Simulation summary

According to HISS, Fe6Ga2Al in No. 12 (remark: doubtful: the cells may be in different spin or electronic states, so their differences needn't come from the stated change) has a DOS near EF (about ±0.4 eV) of 0.243 states/eV per atom, a spin polarisation near the Fermi level of -21.79 % and a maximum site-projected spin moment of 2.959 μB.
According to r2SCAN meta-GGA, Hf3TiCrN4 in Cm has a net magnetic moment μ of 0.15 Bohr magnetons per atom.
According to PET-OMat-S (machine-learned potential), a neutral vacancy on the Mo sublattice in Nb4MoCN4 in No. 156 (40-atom host supercell, chemical potentials taken from the elemental phases) has an E_f of 4.62 eV.
According to PET-OMat-S (machine-learned potential), Mg4ZnCd3S8 in No. 1 has a Voigt–Reuss–Hill shear modulus of 19.57 GPa, a VRH-averaged elastic modulus E of 52.52 GPa, a highest zone-center phonon frequency of the computed cell of 336.0 cm^-1, an E_mix (ref. MgCdS2 and MgZnS2, both Cm) of 1.999 meV per atom, a νH of 0.342 and a longitudinal sound velocity vl (polycrystalline) of 4.973 km s⁻¹.
At the DFT (PBEsol) level, a (100)-oriented film of YTe2 (approximately 11 Å thick, with Se on the outermost Te sites) (remark: doubtful) shows a DOS near EF (about ±0.2 eV) of 0.389 states/eV per atom.
According to DFT-LDA, the (100) surface of RbLiSe in P4/nmm (20.5 Å film) has an EA of 2.15 eV.
At the WC level, WRh2 in P21/m shows a calculated band gap of 0.00 eV.
According to vdW-DF, the Co4ZnAl5(110) surface in No. 123 (6.0 Å thick film) has a workfunction of 4.53 eV.